Calculated properties

Formula, Symmetry, System, Method, Remark, Result
NH3-assisted hydrolysis of the Si–N bond in the silicon nitride cluster model Si(NHSiH3)F2-NHSiH3 in aqueous solution, -, "3 further explicit waters, etchant at 1 mol/L, associative path", LC-ωPBE-D3(BJ)/SMD//B3LYP-D4, this method missed its lab check, "relative Gibbs energy of the post-reaction complex (25 °C, separated reactants as zero) -40.8 kJ mol⁻¹"
ordered GeSe0.75S0.25, P-1, "oxygen substitutional on sulfur, an ordered alloy", r2SCAN+rVV10, -, "d_min(O–Ge), q = 0 2.00 angstrom; off-center distance of the O dopant, charge state 0 0.51 angstrom"
wurtzite gallium mononitride, -, "complex of an indium substitutional on gallium and a lithium substitutional on gallium, charge -2, atom: Li with 4 N at 2.00 to 2.04 Å, part of the defect", r2SCAN, -, ground-state Bader charge of Li 0.83 e
sphalerite (zinc monosulfide), -, "zinc vacancy, net spin 1 μB at charge +1 and 0 μB at charge 0", HSE06, -, charge-state transition level (+1/0) referenced to the VBM 0.16 eV; donor ionization energy (+1/0) 3.22 eV
rutile TiO2, P42/mnm, "F on O's site next to F on O's site, charge +1, spin 1/2, about C1 symmetry, nucleus: O with 3 Ti at 1.86 to 2.04 Å, 2.04 Å from the atom with the most spin", HSE06, "this charge is never the stable one; the sign means little, as η is near 1", eQV_zz/h at the ¹⁷O nucleus -1.26 MHz; quadrupolar asymmetry parameter η_Q 0.92
amorphous phase of In-Ga-Zn-O with 5:1:3 cation stoichiometry, -, "Zn atom (bonded to 4 O; 2.87 Å from the defect) at interstitial H (charge +1; as a hydroxyl; nearest metals In at 2.5 Å, Ga at 2.5 Å, Zn at 2.9 Å, In at 2.9 Å and In at 3.1 Å)", HSE06 on r2SCAN geometries, such values missed their lab check; a learned potential made the glass; includes a lasting rearrangement of the glass, C_Q (e²qQ/h) of ⁶⁷Zn -29.4 MHz
pristine iridium (111) substrate, -, "O atom (bonded to 3 Ir of the surface) of the adsorbed product of the step MoO2Cl2 → MoOCl2* + O*, coverage 0.98 per nm²", PBEsol ΔSCF on r2SCAN+rVV10 geometries, not checked against measurements; the product may have lower forms, O 1s binding energy shift relative to O bonded to Mo in gas-phase MoO2Cl2 (work function of the adsorbate-free surface added) -2.36 eV
an O vacancy with added 2 H near the interface of Al2O3 on Al0.25Ga0.75N(0001), -, "0.8 Å into the amorphous Al2O3 from interface 1, the Ga face, (0001), of Al0.25Ga0.75N against Al2O3", HSE06, one site in one model; shallow levels aren't counted; the passivant doesn't stay bonded at the defect; includes a wider rearrangement of the stack; its depth differs with its charge, equilibrium charge state with E_F = E_VBM of Al0.25Ga0.75N 4 e; lowest-energy charge state with the Fermi level at the Al0.25Ga0.75N CBM 0.00 e
regular O atom near the interface of SiO2 on 4H-SiC(1-100), -, "1.2 Å into the amorphous SiO2 from interface 2, total charge +1, reaction: H in a bond of the channel → H on the interface's O", HISS + transition-state theory with a kT/h prefactor, one path at one site in one model; not checked against measurements, log10 of the forward rate constant (s⁻¹) from the ZPE-corrected barrier at 125 °C -5.2; log10 of the forward rate constant (s⁻¹) from the ZPE-corrected barrier at 400 °C 2.4; base-10 logarithm of the reverse rate constant (s⁻¹) including zero-point energy at 125 °C -15.1; base-10 logarithm of the reverse rate constant (s⁻¹) including zero-point energy at 400 °C -3.4
niobium disilicide, P6_222, "vacancy-mediated chromium diffusion, on Nb's site, paired with a vacancy of Nb, rich limits set by the pure elements or spontaneous vacancies, ignoring other compounds", RPBE on r2SCAN geometries, the same calculation in r2SCAN missed its lab check; an upper bound; diffusion in real samples may be far faster, "E_a for diffusion, equilibrium c_v, Nb-rich 8.04 eV; E_a for diffusion, equilibrium c_v, Si-rich 6.46 eV"
reaction Al(C2H5)3* → Al(C2H5)2* + C2H5* on Al/Rh-terminated RhAl(110) precovered with 3.0 CH2CHCH2 per nm², -, 1.01 nm² cell, harmonic transition-state theory on optB88-vdW//rev-vdW-DF2, "the same calculation in rev-vdW-DF2 missed its lab check on clean surfaces' barriers; the barrier may be too high, as the path starts above the reactants' lowest state; no saddle was found on the path; may be too fast, as any rise to the separated fragments isn't counted", "log10(s_r) at 300 °C, with s_r the reactive sticking coefficient without blocking by the layer -2.0"
gas-phase adduct of Zr(CH3O)3Cl with CH3OH preceding protonolysis to Zr(CH3O)4 and HCl, -, singlet, ωB97X-D3(BJ), -, H-Cl bond distance (bond that forms during the reaction) 2.61 angstrom; Mayer bond order of the H–Cl bond formed in the reaction 0.03
zinc-blende InP, F-43m, "Cd on In's site next to P on In's site, charge -1, C1 symmetry, local vibrational mode: the highest of 10", RPBE at r2SCAN's lattice, -, harmonic wavenumber for a supercell of 64 lattice sites with single-k-point sampling 412 1/cm
baddeleyite-type hafnium(IV) oxide, -, "complex of a carbon substitutional on oxygen and a tungsten substitutional on hafnium, charge +2, on the O site with 3 Hf at 2.04 to 2.14 Å", r2SCAN, such values missed their lab check, O 1s E_B(defective) − E_B(pristine) in the initial-state picture for an atom 3.3 Å from the defect centre 0.38 eV; O 1s E_B(defective) − E_B(pristine) in the initial-state picture for an atom 3.5 Å from the defect centre 0.45 eV; O 1s E_B(defective) − E_B(pristine) in the initial-state picture for an atom 3.7 Å from the defect centre 0.32 eV; O 1s E_B(defective) − E_B(pristine) in the initial-state picture for an atom 3.8 Å from the defect centre 0.54 eV
zirconium(III) nitride, Fm-3m, "(111) slab, 15.9 Å slab, with a stepped cut in a cell of 6.49 × 6.49 Å at 60°, on one of the slab's two faces, for the N atom 2.31 Å below the outermost atom", r2SCAN, r2SCAN probably overstates the clean faces' magnetism, Bader charge -1.81 e; d_min(N-Zr) 2.165 angstrom; site-resolved magnetic moment 0.00 Bohr magnetons
transition state of the gas-phase protolysis Mo(CH2CHCH2)Cp(CO)2 + H2O2 → Mo(OOH)Cp(CO)2 + CH3CHCH2, -, singlet path, ωB97X-D3(BJ), -, imaginary frequency ν‡ (absolute value) 1192 1/cm; Σq_Hirshfeld (atoms of reactant 1) 0.06 e